Computed values

V3Mo3Ge2 in R32 by r²SCAN -> density 8.64 g/cc, energy above the convex hull of competing phases -55 meV per atom, atomization energy per atom 5.19 eV/atom, density of states at the Fermi level 0.39 per eV per atom
VCr in Pm-3m by PBEsol -> density 7.17 g/cc, energy above the convex hull of competing phases -4 meV per atom, density of states at the Fermi level 0.83 per eV per atom
V2IrB2 in Pnnm by PBEsol -> density 10.50 g/cc, energy above the convex hull of competing phases 47 meV per atom, density of states at the Fermi level 0.55 per eV per atom
calcium platinum nitride (Ca2PtN2) in Immm, orthorhombic by r²SCAN -> density 6.72 g/cc, energy above the convex hull of competing phases 151 meV per atom, atomization energy per atom 4.59 eV/atom